Formula; System; Theory; Remark; Result
bilayer of H-WSTe (S-W-Te from the bottom) on H-WSTe (Te-W-S from the bottom) in AbA AcA stacking; stacking listed bottom to top, anions in uppercase; r2SCAN+rVV10; not checked against measurements; "energy relative to AbA BaB stacking 73.89 meV per unit cell; interlayer spacing between the facing atomic planes 3.658 Å"
bilayer of H-MoSeTe (Se-Mo-Te from the bottom) on H-MoSeTe (Te-Mo-Se from the bottom) in AbA CbC stacking; stacking listed bottom to top, anions in uppercase; LDA; not checked against measurements; "energy relative to AbA BaB stacking 14.49 meV per unit cell; interlayer spacing between the facing atomic planes 2.957 Å; interlayer shear mode of rigid layers 17.2 cm-1; interlayer breathing mode of rigid layers 25.9 cm-1"
an antiparallel bilayer of H-WTe2 midway between AbA BaB and AbA CbC stacking; sites lettered from the bottom, anions in capitals; LDA; not checked against measurements; "energy relative to AbA BaB stacking 54.68 meV per unit cell; interlayer spacing between the facing atomic planes 3.571 Å"